Calculated properties

Zr5Nb (C2/m) | HISS | calculated bandgap energy: 0.0 eV